bulk crystalline MgF$_{2}$ [P42/mnm], etch reaction MgF2(s) + 2 H(Me2amd)(g) → Mg(Me2amd)2(g) + 2 HF(g) (Me2amd = N,N'-dimethylacetamidinate) by ωB97M-V//r²SCAN+rVV10 (remark: only r2SCAN+rVV10 has a lab check's verdict) => net reaction energy per atom removed 4.41 eV
gas-phase conversion of NiCl$_{2}$ to Ni(CH$_{3}$S)Cl via protonolysis by CH$_{3}$SH with release of HCl by ωB97M-V//ωB97X-D3(BJ) (remark: this method missed its lab check on transition metals' reaction enthalpies) => enthalpy of reaction at 298 K 37.5 kJ mol⁻¹, reaction Gibbs energy Δ$_{r}$G at 100 °C and 1 bar 34.2 kJ mol⁻¹, reaction Gibbs energy Δ$_{r}$G at 200 °C and 1 bar 33.7 kJ mol⁻¹, reaction Gibbs energy Δ$_{r}$G at 300 °C and 1 bar 33.3 kJ mol⁻¹, reaction Gibbs energy Δ$_{r}$G at 400 °C and 1 bar 32.9 kJ mol⁻¹
the aqueous cleavage of the Si-Cl bond of Si(SiH3)3-Cl (a cluster model of silicon after a halogen's etch) by OH⁻, 6 further explicit waters, etchant at 1 mol/L, direct path with no adduct by LC-ωPBE-D3(BJ)/SMD//B3LYP-D4 (remark: this method missed its lab check; no saddle was found, so a constrained structure stands in for it) => Gibbs energy at 25 °C of the activated complex (forming Si···O, breaking Si···Cl, transfer of H) minus that of the isolated reactants 28.1 kJ mol⁻¹
N on O's site near the interface of amorphous HfO2 on amorphous InGaZn4O7, 2.9 Å into the amorphous InGaZn4O7 from interface 2, at a site bonded to 1 Ga + 3 Zn by HSE06 (remark: one site in one model; the glass itself may hold the carrier; includes a wider rearrangement of the stack; not converged with the cell's size; its depth differs with its charge; this method missed its lab check) => trap energy E$_{T}$ − E$_{V}$ for the +3/-1 transition, with respect to the a-HfO$_{2}$ valence band 2.22 eV, trap depth below the conduction band of amorphous HfO$_{2}$, +3/-1 transition 3.34 eV
α-cristobalite SiO$_{2}$(101) with a surface OCH$_{3}$ density of 4.9 nm⁻², etch step (*O)3Si(OCH3) + H2O(g) → (*O)3Si(OH) + CH3OH(g) (H2O replacing OCH3), A$_{cell}$ = 1.63 nm² by transition-state theory on RPBE//r²SCAN+rVV10 (remark: r2SCAN+rVV10 missed its lab check on barriers) => base-10 logarithm of the reaction rate in s⁻¹ per unoccupied site, starting from the gaseous reactant at 1 Torr and 25 °C -27.9, base-10 logarithm of the reaction rate in s⁻¹ per unoccupied site, starting from the gaseous reactant at 1 Torr and 250 °C -15.2, base-10 logarithm of the reaction rate in s⁻¹ per unoccupied site, starting from the gaseous reactant at 1 Torr and 600 °C -8.3
lateral Si diffusion within the coincidence-lattice interface of Ir(111) on N-terminated TiN(111), 16:13 coincidence cell, rotation angle 13.9°, TiN strained by 0.8% and 0.8% by PBEsol (remark: the same calculation in r2SCAN missed its lab check; an idealized interface) => activation energy for diffusion along [$\bar{1}$01] (including any defect formation energy) 1.62 eV, activation energy for diffusion along [1$\bar{2}$1] (including any defect formation energy) 1.62 eV, change in diffusion activation energy from bulk to boundary (direction of lowest activation energy) -1.98 eV, segregation-corrected activation energy difference, Q$_{gb}$ + E$_{seg}$ − Q$_{bulk}$ (easiest direction) -3.32 eV
interstitial C near the interface of SiO2 on the polar faces of 4H-SiC (model 3), 0.6 Å into the amorphous SiO2 from interface 2, the C face, (000-1), of 4H-SiC against SiO2, bonded to 1 C + 1 O at charge +2, bonded to 1 C + 1 H + 2 Si at charge -2 by TASK (remark: one site in one model; includes a wider rearrangement of the stack; the defect moves or rebonds away from this site; the same calculation in HSE06 missed its lab check) => E$_{t}$ − E$_{v}$ (0/-1), 4H-SiC 1.99 eV
Ta3N5 [Cmcm], Pd on Ta's site, on the 4c site with 6 N neighbours at a mean 2.08 Å by G₀W₀@r²SCAN + r²SCAN relaxation energies (remark: a lower state may be missing; less sure for a partly filled d or f shell; a charge may not be stable; an unsure finite-size correction; not converged with the cell's size; not checked against measurements) => E(3-/5-) - E$_{VBM}$ 2.18 eV
surface-fluorinated monoclinic ZrO$_{2}$($\bar{1}$11) (F areal density 18.0 nm⁻²), recoil ejection of F from the surface, kick 25° from the outward normal at a random open azimuth to the outermost F, which has 1 F-Zr bond to the surface, 1.33 nm² cell at 0 K by r²SCAN molecular dynamics (remark: not checked against measurements; a weaker kick sends it skimming sideways, and might free it in the end) => threshold recoil energy E$_{th}$ 8.38 eV, ratio of threshold recoil energy to frozen-atom removal energy 1.27
polar orthorhombic HfO$_{2}$ [Pca2$_{1}$], Si-Mg pair ($\mathrm{Si_{Hf}}$–$\mathrm{Mg_{Hf}}$), charge -1, spin 1/2, about C1 symmetry, nucleus: Hf with 7 O at 2.05 to 2.32 Å, 3.45 Å from the atom with the most spin by HSE06 (remark: this charge is never the stable one; the electron may be partly the host's own; the isotropic part lacks core polarization) => ¹⁷⁷Hf Fermi contact hyperfine interaction -5.68 MHz, ¹⁷⁷Hf anisotropic hyperfine parameter b (A∥ = a + 2b) 0.16 MHz
wurtzite GaN [P63mc], Sn on Ga's site next to a vacancy of N, charge +1, spin 1/2, about C1 symmetry, nucleus: Sn with 3 N at 2.10 to 2.13 Å, part of the defect, 3.04 Å from the atom with the most spin by HSE06 (remark: the isotropic part lacks core polarization) => ¹¹⁹Sn isotropic hyperfine parameter -1221 MHz, axial component b of the tin-119 hyperfine tensor (A∥ = A$_{iso}$ + 2b) -120 MHz
a shorted capacitor of polar (Pca21) HfO2 (111) between Ru(0001) electrodes, 6 cation planes thick, hcp Ru strained to fit the film, abrupt single-domain model, polarization counted from cubic fluorite, with 1 O removed for each outermost cation at its top interface, polarized toward the top interface by LDA on r²SCAN+rVV10 geometries (remark: not checked against measurements) => out-of-plane internal field E$_{int}$ in the film (positive if parallel to the polarization) -2.1 MV/cm
2H-WSe$_{2}$ [P6$_{3}$/mmc], vacancy-O pair ($\mathrm{V_{W}}$–$\mathrm{O_{Se}}$), 2H polytype, at the measured lattice, charge -2, C1 but nearly Cs symmetry, local vibrational mode: the 3rd highest of 3 by r2SCAN (remark: the ground state's spin is unsure; may lie within the host's longitudinal optical band) => fraction of the mode's kinetic energy localized on the defect's O atom 0.80, mode KE fraction on one W (1.96 Å from defect O) 0.04, mode KE fraction on one W (1.94 Å from defect O) 0.03, angle between the c axis and the displacement of the defect O atom 55 degrees
TS geometry for migration of atomic hydrogen into Rh(100), 6 H adatoms per cell (10.4 per nm²), the least tightly bound one between its lowest-energy adsorbed and absorbed (up to 2.15 Å deep) states, the rest staying on the surface by rev-vdW-DF2 (remark: the saddle leads to a state with another adatom moved) => max. host atom displacement (combined effect of all H in the cell) 0.36 Å, E$_{strain}$ of the host lattice (whole cell, due to all H atoms) 0.54 eV
(2×1)-reconstructed Si(100) surface with one Si–OH and one Si–H per dimer, all Si–OH on the same side of the row, C atom (in a molecule with no bond to the surface; bonded to 3 H and C; one of 3 alike) of intact adsorbed NEt3, surface coverage 0.85 nm⁻² by PBEsol ΔSCF on r²SCAN+rVV10 geometries (remark: not checked against measurements; the surface is metastable, as it has a lower form) => core-level C 1s binding-energy shift (relative to C bonded to 3 H and C in gaseous NEt3) -0.70 eV
non-crystalline In–Ga–Zn oxide with [In]:[Ga]:[Zn] = 4:2:3, O atom (bonded to 3 In; 3.66 Å from the defect) at an O vacancy with one H 2.7 Å away (charge -1; as H on metal; the missing O was bonded to 1 In, 1 Ga and 1 Zn; the metals nearest to the vacant site are Zn at 1.8 Å, In at 1.8 Å, In at 2.8 Å, In at 2.9 Å and Ga at 3.1 Å) by LAK on r²SCAN geometries (remark: such values missed their lab check; a learned potential made the glass; metals trap two of the electrons, and in HSE06 such forms are almost never as stable as charge +1; the sign means little, as η is near 1) => ¹⁷O quadrupole coupling C_Q (eQV_zz/h) -3.85 MHz
bare Cu(100), surface Cu atom (bonded to 8 Cu, and to Si of the adsorbate; level with the adsorbate-free surface's top heavy atom) beside reacted SiH2I2 (split into SiH2 (on Cu) and 2 × I (on Cu)), coverage 0.99 per nm² by RPBE ΔSCF on r²SCAN+rVV10 geometries (remark: its lab check passed, but had no case like this; other products may be lower) => Cu 2p3/2 core-level binding energy (CLBE, Fermi-level reference, aligned to one measured peak) 932.85 eV, Cu 2p3/2 BE shift from the substrate signal 0.04 eV
zinc-blende GaAs [F-43m], C on As's site next to Se on As's site, in its lowest form at each charge by DD-r²SCAN => defect relaxation volume for q = 0 -24.0 Å^3, min. slope of formation energy vs. (001) biaxial tensile strain across orientational variants of the defect, charge 0 121 meV/%, maximum dE_f/dε over defect orientations for biaxial tensile strain in the (001) plane, charge state 0 132 meV/%, strain derivative of the defect formation energy for uniaxial stress along [110] (tensile strain positive), charge state 0, minimum over defect orientations 52 meV/%, strain derivative of the defect formation energy for uniaxial stress along [110] (tensile strain positive), charge state 0, maximum over defect orientations 68 meV/%
amorphous Ga-Zn oxide (Ga:Zn = 5:1), O atom (bonded to 3 Ga and 1 Zn; 3.37 Å from the defect) at interstitial H (charge -1; as a hydroxyl; nearest metals Zn at 2.2 Å, Ga at 2.6 Å, Ga at 2.7 Å, Ga at 2.8 Å and Ga at 2.9 Å) by r2SCAN (remark: such values missed their lab check; a learned potential made the glass; metals trap two of the electrons; includes a lasting rearrangement of the glass) => ¹⁷O quadrupole coupling C_Q (eQV_zz/h) -3.18 MHz, asymmetry η$_{Q}$ of the quadrupole coupling tensor 0.75
product complex of the gas-phase protolysis Nb((CH3)3CN)(N(CH3)2)3 + H2O2 → Nb((CH3)3CN)(N(CH3)2)2(OOH) + HN(CH3)2, singlet state by ωB97M-V//ωB97X-D3(BJ) (remark: not checked against measurements) => enthalpy change from the free reactants at 298 K -127.2 kJ mol⁻¹
m-ZrO$_{2}$(010) with TiN(001) top and bottom electrodes and 5.5 additional O atoms per nm², O atom (bonded to 1 C at 1.30 Å, 1 Ti at 2.08 Å and 1 Zr at 2.18 Å; bonded to the added C; 1.7 Å into the monoclinic ZrO2(010) from the electrode's outer plane) at interstitial C (1.3 Å outside the electrode's outer plane) in a stack by r²SCAN ΔSCF (remark: atoms' shifts narrowly missed their lab check; one small model of the interface; the oxide's binding energies are probably too high) => O 1s XPS peak position in binding energy (E$_{F}$ = 0, calibrated to one measured peak) 532.59 eV
rhombohedral perovskite AlLaO$_{3}$, H-Si pair ($\mathrm{H_{i}}$–$\mathrm{Si_{Al}}$), charge 0, C1 symmetry, atom: the defect's H, with 1 Al, 2 O and 2 La as neighbours by r2SCAN (remark: may depend on the cell's size and k-points) => largest principal self-force constant with all other atoms frozen 9.02 eV/Å², on-site force constant along the intermediate principal axis (all other atoms fixed) 6.66 eV/Å², smallest eigenvalue of the on-site force-constant matrix with all other atoms held fixed 5.18 eV/Å², ΔZPE (H − D, harmonic approximation) 73 meV
α-Al$_{2}$O$_{3}$, Y-Ge pair ($\mathrm{Y_{Al}}$–$\mathrm{Ge_{Al}}$), charge 0, spin 1/2, about C3 symmetry, nucleus: O with 4 Al at 1.83 to 1.99 Å, 4.19 Å from the atom with the most spin, mean of 3 alike by DD-PBE0 on HSE06 geometries (remark: this charge is never the stable one) => ¹⁷O Fermi contact term -5.16 MHz, ¹⁷O dipolar hyperfine coupling T (A∥ = a$_{iso}$ + 2T) -0.73 MHz, ¹⁷O quadrupolar coupling constant C$_{Q}$ 2.19 MHz, spin-up minus spin-down electron count in the atom's Voronoi cell 0.004 electrons
GaP (gallium phosphide), B in an interstitial position ($\mathrm{B_{i}}$) by G₀W₀@r²SCAN + r²SCAN relaxation energies (remark: a lower state may be missing; a charge may not be stable; not converged with the cell's size; not checked against measurements) => E(+/0) - E$_{VBM}$ 1.67 eV, E(0/-) - E$_{VBM}$ 1.56 eV